Computed values

DFT (r2SCAN) run on CoRh14Pt (space group Amm2) finished: Co 3d electron count per atom (filled states) = 7.5, band center ε_3d − E_F of occupied Co states = -2.90 eV, Rh 4d electron count per atom (filled states) = 8.1, band center ε_4d − E_F of occupied Rh states = -3.12 eV, Pt 5d electron count per atom (filled states) = 8.8, band center ε_5d − E_F of occupied Pt states = -4.09 eV
DFT (r2SCAN) run on orthorhombic Na₄(SeO₄)₂·3H₂O (space group Fdd2, #43) finished: H 1s electron count per atom (filled states) = 0.4, DOS-weighted average of E − E_VBM over occupied H 1s states = -6.16 eV, Se 4p electron count per atom (filled states) = 1.4, DOS-weighted average of E − E_VBM over occupied Se 4p states = -4.87 eV, O 2p electron count per atom (filled states) = 5.0, DOS-weighted average of E − E_VBM over occupied O 2p states = -2.08 eV
DFT (r2SCAN) run on ScAsTe (space group P4/nmm) finished: Sc 3d electron count per atom (filled states) = 1.9, band center ε_3d − E_F of occupied Sc states = -2.26 eV, As 4s electron count per atom (filled states) = 1.7, band center ε_4s − E_F of occupied As states = -10.86 eV, As 4p electron count per atom (filled states) = 3.5, band center ε_4p − E_F of occupied As states = -3.33 eV
DFT (r2SCAN) run on TiW2Ru5B2 (space group P4/mbm) finished: B 2p electron count per atom (filled states) = 2.5, band center ε_2p − E_F of occupied B states = -5.39 eV
DFT (r2SCAN) run on Zn2InGa4 (space group Immm) finished: Zn 3d electron count per atom (filled states) = 10, band center ε_3d − E_F of occupied Zn states = -7.78 eV, In 5s electron count per atom (filled states) = 1.3, band center ε_5s − E_F of occupied In states = -4.12 eV, In 5p electron count per atom (filled states) = 1.5, band center ε_5p − E_F of occupied In states = -4.61 eV
DFT (r2SCAN) run on orthorhombic Ag₆ZnSn intermetallic (space group Amm2, #38) finished: Ag 4d electron count per atom (filled states) = 9.9, band center ε_4d − E_F of occupied Ag states = -5.10 eV, Zn 3d electron count per atom (filled states) = 10, band center ε_3d − E_F of occupied Zn states = -7.78 eV, Sn 5s electron count per atom (filled states) = 1.7, band center ε_5s − E_F of occupied Sn states = -7.69 eV
r2SCAN+rVV10 run on rhombohedral FrCmS₂ (space group R-3m, #166) finished: number of electrons in occupied 6d states per curium atom = 1.8, number of electrons in occupied 5f states per curium atom = 7.1, ε_5f − E_VBM (Cm, occupied states) = -2.03 eV, S 3p electron count per atom (filled states) = 4.8, DOS-weighted average of E − E_VBM over occupied S 3p states = -1.52 eV
DFT (r2SCAN) run on monoclinic La₂RuAgIn intermetallic (space group P2₁/m, #11) finished: La 5d electron count per atom (filled states) = 2.1, band center ε_5d − E_F of occupied La states = -1.96 eV, La 4f electron count per atom (filled states) = 0.2, band center ε_4f − E_F of occupied La states = -1.56 eV, Ru 4d electron count per atom (filled states) = 7.4, band center ε_4d − E_F of occupied Ru states = -1.99 eV
DFT (r2SCAN) run on tetragonal AgAuSn₄ intermetallic (space group I-4m2, #119) finished: Sn 5p electron count per atom (filled states) = 2.5, band center ε_5p − E_F of occupied Sn states = -3.18 eV
r2SCAN+rVV10 run on trigonal LiAc₆Si₂S₁₄ (space group P3, #143) finished: Ac 6d electron count per atom (filled states) = 1.8, Ac 5f electron count per atom (filled states) = 0.5, band center ε_5f − E_F of occupied Ac states = -2.40 eV, Si 3p electron count per atom (filled states) = 2.2, S 3p electron count per atom (filled states) = 4.6, band center ε_3p − E_F of occupied S states = -1.74 eV
DFT (r2SCAN) run on orthorhombic hafnium tantalum germanide (Hf₂TaGe₆) (space group C222, #21) finished: Ge 4p electron count per atom (filled states) = 2.7, band center ε_4p − E_F of occupied Ge states = -3.57 eV
r2SCAN+rVV10 run on BaYAgS3 (space group C2/m) finished: Ag 4d electron count per atom (filled states) = 9.9, DOS-weighted average of E − E_VBM over occupied Ag 4d states = -3.33 eV, Ba 5p electron count per atom (filled states) = 6.0, DOS-weighted average of E − E_VBM over occupied Ba 5p states = -12.44 eV, Y 4d electron count per atom (filled states) = 1.8, S 3p electron count per atom (filled states) = 5.0
DFT (r2SCAN) run on rhombohedral thallium lead magnesium oxide (Tl₂PbMgO₆) (space group R3, #146) finished: Pb 6p electron count per atom (filled states) = 0.9, DOS-weighted average of E − E_VBM over occupied Pb 6p states = -3.14 eV, O 2p electron count per atom (filled states) = 5.0, DOS-weighted average of E − E_VBM over occupied O 2p states = -1.75 eV
r2SCAN+rVV10 run on KTlWS4 (space group P21/m) finished: K 3p electron count per atom (filled states) = 6.0, DOS-weighted average of E − E_VBM over occupied K 3p states = -12.72 eV, Tl 6s electron count per atom (filled states) = 1.9, DOS-weighted average of E − E_VBM over occupied Tl 6s states = -3.69 eV, Tl 6p electron count per atom (filled states) = 0.8, W 5d electron count per atom (filled states) = 4.6
r2SCAN+rVV10 run on triclinic C₂₂H₂₈Br₂N₄O₂PdS₂ (space group P-1, #2) finished: Br 4p electron count per atom (filled states) = 5.5, DOS-weighted average of E − E_VBM over occupied Br 4p states = -1.52 eV
DFT (r2SCAN) run on tetragonal ScZrFeNi intermetallic (space group P4mm, #99) finished: Ni 3d electron count per atom (filled states) = 8.9, band center ε_3d − E_F of occupied Ni states = -2.17 eV
DFT (r2SCAN) run on tetragonal Pd₇InP₂Te₂ (space group I4/mmm, #139) finished: Pd 4d electron count per atom (filled states) = 9.2, band center ε_4d − E_F of occupied Pd states = -3.38 eV, In 5s electron count per atom (filled states) = 1.2, band center ε_5s − E_F of occupied In states = -5.87 eV, In 5p electron count per atom (filled states) = 2.0, band center ε_5p − E_F of occupied In states = -3.72 eV
r2SCAN+rVV10 run on tetragonal calcium gold antimonide (Ca₈AuSb₅) (space group I-4, #82) finished: Au 5d electron count per atom (filled states) = 9.9, DOS-weighted average of E − E_VBM over occupied Au 5d states = -4.16 eV, Sb 5s electron count per atom (filled states) = 1.8, DOS-weighted average of E − E_VBM over occupied Sb 5s states = -8.38 eV, Sb 5p electron count per atom (filled states) = 4.9, DOS-weighted average of E − E_VBM over occupied Sb 5p states = -1.45 eV
DFT (r2SCAN) run on Rh5Ga2Si (space group Pbam) finished: Rh 4d electron count per atom (filled states) = 8.3, band center ε_4d − E_F of occupied Rh states = -2.76 eV, Ga 4s electron count per atom (filled states) = 1.1, band center ε_4s − E_F of occupied Ga states = -7.49 eV, Ga 4p electron count per atom (filled states) = 2.0, band center ε_4p − E_F of occupied Ga states = -4.14 eV
DFT (r2SCAN) run on LaPd10Cu2 (space group Fmmm) finished: La 5d electron count per atom (filled states) = 1.9, band center ε_5d − E_F of occupied La states = -2.77 eV, La 4f electron count per atom (filled states) = 0.2, band center ε_4f − E_F of occupied La states = -1.90 eV, Pd 4d electron count per atom (filled states) = 9.3, band center ε_4d − E_F of occupied Pd states = -2.40 eV
r2SCAN+rVV10 run on rhombohedral Pb₃Sb₂Te₂S₄ (space group R-3m, #166) finished: Pb 6s electron count per atom (filled states) = 1.9, DOS-weighted average of E − E_VBM over occupied Pb 6s states = -7.56 eV, Pb 6p electron count per atom (filled states) = 1.5, Sb 5s electron count per atom (filled states) = 1.9, DOS-weighted average of E − E_VBM over occupied Sb 5s states = -8.75 eV, Sb 5p electron count per atom (filled states) = 2.6
DFT (r2SCAN) run on V6W3Ru (space group P21/m) finished: V 3d electron count per atom (filled states) = 3.9, band center ε_3d − E_F of occupied V states = -1.68 eV, W 5d electron count per atom (filled states) = 5.1, band center ε_5d − E_F of occupied W states = -2.30 eV, Ru 4d electron count per atom (filled states) = 7.3, band center ε_4d − E_F of occupied Ru states = -3.11 eV
DFT (r2SCAN) run on orthorhombic Rh₅IrPt₆ intermetallic (space group Immm, #71) finished: Rh 4d electron count per atom (filled states) = 8.2, band center ε_4d − E_F of occupied Rh states = -2.83 eV, Ir 5d electron count per atom (filled states) = 7.8, band center ε_5d − E_F of occupied Ir states = -3.43 eV, Pt 5d electron count per atom (filled states) = 8.8, band center ε_5d − E_F of occupied Pt states = -3.94 eV
r2SCAN+rVV10 run on monoclinic magnesium cadmium telluride (MgCd₂Te₃) (space group Cc, #9) finished: Cd 4d electron count per atom (filled states) = 10, DOS-weighted average of E − E_VBM over occupied Cd 4d states = -8.09 eV, Te 5s electron count per atom (filled states) = 1.9, DOS-weighted average of E − E_VBM over occupied Te 5s states = -10.52 eV, Te 5p electron count per atom (filled states) = 5.2, DOS-weighted average of E − E_VBM over occupied Te 5p states = -1.77 eV